| formula | system | functional | spin density integrated over the atom's Voronoi cell [electrons] | PAW-sphere s spin population of the atom [electrons] | d contribution to the site's PAW-sphere spin magnetisation [electrons] |
|---|---|---|---|---|---|
| baddeleyite-type hafnium dioxide | S–Nb complex (S_O–Nb_Hf), charge -1, spin 1, on the O site with 3 Hf at a mean 2.08 Å, about C1 symmetry, nucleus: Hf with 6 O at 2.03 to 2.26 Å and 1 S at 2.53 Å, 3.48 Å from the atom with the most spin | HSE06 | 0.010 | 0.001 | 0.007 |